Computed values

Q: What does optB88-vdW//r2SCAN+rVV10 give for the reaction [C4H12NSi]* + CoCp(CO)2 → [C4H12NSi]Co(C5H5)(CO)* + CO (CoCp(CO)2 = dicarbonyl(cyclopentadienyl)cobalt) at a full inhibitor layer of bis(dimethylamino)dimethylsilane (bound by SiMe2(NMe2)2 + H* → SiC4H12N* + C2H7N; 0.7 per nm²) on methylated amorphous SiO2 with 2.8 Si-CH3/nm² and 1.4 OH/nm² (model of SiOCH) (in-plane cell area 1.45 nm²) (remark: not checked against measurements; one patch of a glass that a learned potential made; the slab may have a lower form)?
A: The transition-state energy relative to the separated reactants is 1.09 eV, the energy barrier with respect to the adsorbed state is 1.83 eV, the ΔE_rxn (separated reactants → adsorbed products) is 1.03 eV and the reaction energy including product desorption, relative to the separated reactants is 1.06 eV.